Calculated properties

Task: estimate the HSE06 hybrid DFT result for Na3LiSn2O6 in C2/m, no. 12.
Answer: calculated direct band gap 4.71 eV and calculated Eg^SOC 4.59 eV

Q: What does band alignment in G0W0 (on r²SCAN's bands) give for the (01-15) face of Sr3Nb2O8 in R-3m, no. 166 (remark: about 0.8 eV more on a face of like energy; the crystal distorts in a learned potential)?
A: The ionisation energy of the most stable surface (G₀W₀) is 7.94 eV and the EA (G0W0, most stable surface) is 1.44 eV.

Task: estimate the r2SCAN meta-GGA result for the (10-12) face of LaNiZn in P-62m, no. 189 (NSP calculation).
Answer: γ_surf 1.00 J/m2

Q: What does r²SCAN+rVV10 give for the neutral V(Te) defect in K5LaBi4Te10 in I41/a, no. 88 (Te-rich chemical potentials)?
A: The energy of formation is 2.22 eV.